When Mg2In2S5 (P-3m1) is calculated with DD-RSH-CAM with spin-orbit coupling, the computed DD-RSH-CAM direct–fundamental gap difference E_g,dir − E_g is 0.00 eV.